Crystal & Symmetry & System & Method & Calculated E_g [eV] & experimental value \\
\hline
ZrBaO2Cl2 & P4mm & at 8 GPa & GLLB-SC & 4.68 & - \\
LiAsF6 & R-3 & +0.8% biaxial strain in the (0001) plane & PBE0@PBE & 9.02 & - \\
WSSe & - & 2D sheet & HSEsol & 2.40 & - \\
TiMgO3 & R-3c & - & vdW-DF-cx & 2.45 & TiMgO3 (geikielite, R-3): band gap 3.7 eV \\
Mg3SSe2 & P3m1 & - & GW (G₀W₀@PBE) & 4.23 & - \\
Rh4NiCuS8 & F-43m & - & r²SCAN & 0.00 & - \\
Si2GeN4 & P21/m & +2% uniaxial strain along [100] & PBE & 3.78 & - \\
TiSnPb2O6 & R3m & - & PBEsol & 2.58 & - \\